Calculated properties

Calculations on LuCu4In (F-43m) (+3.6% biaxial strain in the (001) plane, other dimensions held) with HSE06 hybrid DFT (remark: without LO-TO splitting) yield a highest zone-center phonon frequency of 227 cm⁻¹. With HSE06+D3(BJ), we obtain for InGaO3 (Cmc21) (-0.75% uniaxial strain along [100]) (remark: without LO-TO splitting) a highest zone-center phonon frequency of 746 cm⁻¹. With r2SCAN meta-GGA, we obtain for Ca4AuCu (I422) (+2% biaxial strain in the (001) plane, other dimensions held) (remark: without LO-TO splitting) a highest zone-center phonon frequency of 184 cm⁻¹. With r2SCAN meta-GGA, we obtain for BaPbF6 (barium hexafluoroplumbate(IV)) (R-3) (remark: without LO-TO splitting) a highest zone-center phonon frequency of 513 cm⁻¹.